Computed values

SbAs (Imm2, No. 44) | rev-vdW-DF2 | alloy formation energy referenced to the Imma phases of antimony and arsenic: -14.52 meV per atom